Calculations on Fe4Pt3Pd2 (C2/m) with DFT-PBEsol yield a net spin moment of 1.51 Bohr magnetons per atom. With DFT-PBEsol, we obtain for TbNi2B2C(100) (I4/mmm) (3.5 Å thick film) a net spin moment of 0.98 Bohr magnetons per atom. Calculations on Ru2Co(0001) (P-3m1) (12.6 Å thick film) with DFT-PBEsol yield a net spin moment of 0.30 Bohr magnetons per atom. Calculations on Cs2AuMnBr6(100) (I4/mmm) (15.4 Å thick film) with HLE16 yield a net spin moment of 0.40 Bohr magnetons per atom. With r²SCAN+rVV10, we obtain for Ti4RhCo(110) (P4/mmm) (8.5 Å thick film) a net spin moment of 0.24 Bohr magnetons per atom. Calculations on a thin film exposing the (010) face of Ti5In (~12 Å thick, outermost Ti replaced by Zr) with DFT-PBEsol yield a net spin moment of 0.07 Bohr magnetons per atom. With DFT (LDA), we obtain for MnAu2Ag(100) (I-4m2) (8.0 Å thick film) a net spin moment of 1.08 Bohr magnetons per atom. Calculations on In4TiVF2Cl8 (I4/mmm) with hybrid DFT (HSE06) yield a net spin moment of 0.19 Bohr magnetons per atom. Calculations on the (110) surface of Ag2Cr2SnS6 (C2/m) (10.3 Å film) with DFT-PBEsol yield a net spin moment of 0.55 Bohr magnetons per atom. With DFT-PBEsol, we obtain for a (001) film of Ti3Ni (about 8 Å thick, with Pt for the outermost Ni) a net spin moment of 0.04 Bohr magnetons per atom. With hybrid DFT (HSE06), we obtain for CsKMoOF5 (Imm2) a net spin moment of 0.11 Bohr magnetons per atom. Calculations on MnPt3Cu(110) (Cmcm) (7.6 Å thick film) with r²SCAN+rVV10 (remark: not the ground state) yield a net spin moment of 0.96 Bohr magnetons per atom. Calculations on VSnS4(110) (Imma) (9.8 Å thick film) with r²SCAN+rVV10 (remark: doubtful) yield a net spin moment of 0.13 Bohr magnetons per atom. With hybrid DFT (HSE06), we obtain for dicobalt germanide(100) (Pnma) (7.4 Å thick film) a net spin moment of 1.01 Bohr magnetons per atom. Calculations on the (100) surface of FeCo4Ni8 (C2/m) (11.7 Å film) with DFT (r2SCAN) yield a net spin moment of 1.25 Bohr magnetons per atom. Calculations on Rb2NiCl5(100) (I4mm) (7.0 Å thick film) with DFT (r2SCAN) yield a net spin moment of 0.12 Bohr magnetons per atom.